DFT results

## bixbyite In2O3 in Ia-3, Rh on In's site, charge +2, spin 1, on the In site with 6 O at a mean 2.18 Å, about Ci symmetry, nucleus: In with 6 O at 2.10 to 2.39 Å, 3.37 Å from the atom with the most spin, mean of 2 alike
HSE06 hybrid DFT results
quadrupole coupling eQVzz/h of ¹¹⁵In: -167 MHz
field-gradient asymmetry η: 0.40
net spin on the atom (in its Voronoi cell): 0.005 electrons
net p spin on the atom (in its PAW sphere): 0.002 electrons
net d spin on the atom (in its PAW sphere): 0.004 electrons